formula; case; functional; remark; result
bimolecular gas-phase exchange HfH₃F + SiH₄ → HfH₄ + SiH₃F; -; transition-state theory with Eckart tunneling on CCSD(T)//ωB97X-D3(BJ); "not checked against measurements; its basis overbinds saddles with such heavy atoms, so the barrier is probably too low"; "log10 k at 100 °C (high-pressure limit, k in cm³ molecule⁻¹ s⁻¹) -28.0; log10 k at 200 °C (high-pressure limit, k in cm³ molecule⁻¹ s⁻¹) -24.4; log10 k at 300 °C (high-pressure limit, k in cm³ molecule⁻¹ s⁻¹) -22.2; log10 k at 400 °C (high-pressure limit, k in cm³ molecule⁻¹ s⁻¹) -20.6"
Pca2₁ ZrO₂ with 6.25% In on cation sites, compensated by vacancies on 1.56% of O sites; (111) film with εxx = εyy = +2% in the film plane, one Zr₃₀In₂O₆₃ SQS supercell, all polar units switched together via the tetragonal phase; HSE06 on r2SCAN+rVV10 geometries; -; calculated Eg (at the transition state) 5.05 eV
low-cristobalite SiO₂(101) carrying 4.9 single (Q³) SiOH groups per 100 Å²; "reaction O-Si(SiCl3)Cl2* + iPrOH → O-Si(SiCl3)Cl(OiPr)* + HCl (co-reactant's ligand exchange; following O-H* + Si2Cl6 → O-Si(SiCl3)Cl2* + HCl; the grafted Si is bonded to one O of the surface; SiCl3 = trichlorosilyl), 1.63 nm² surface cell"; transition-state theory on HSE06-D3(BJ)//r2SCAN+rVV10 with a ωB97M-V cluster correction; "r2SCAN+rVV10 missed its lab check on barriers; a higher saddle may lie on the way"; "log10 of the reaction rate per free site (s⁻¹) from the gas phase at 1 Torr and 100 °C 1.8; log10 of the reaction rate per free site (s⁻¹) from the gas phase at 1 Torr and 200 °C 1.2; log10 of the reaction rate per free site (s⁻¹) from the gas phase at 1 Torr and 300 °C 0.8; log10 of the reaction rate per free site (s⁻¹) from the gas phase at 1 Torr and 400 °C 0.6; log10 surface reaction rate constant (s⁻¹, from the adsorbed state, 100 °C) 3.3; log10 surface reaction rate constant (s⁻¹, from the adsorbed state, 200 °C) 5.0"
a-GaZnO (Ga:Zn = 1:2); "Zn atom (bonded to 4 O; 3.13 Å from the defect) at an O vacancy (charge +2; the missing O was bonded to 2 Ga and 2 Zn; nearest metals Zn at 2.1 Å, Ga at 2.2 Å, Ga at 2.5 Å, Zn at 2.6 Å and Zn at 3.1 Å)"; r²SCAN; "such values missed their lab check; a learned potential made the glass; includes a lasting rearrangement of the glass"; "⁶⁷Zn quadrupole coupling constant (C_Q) 23.5 MHz; asymmetry parameter η of the electric field gradient tensor 0.83"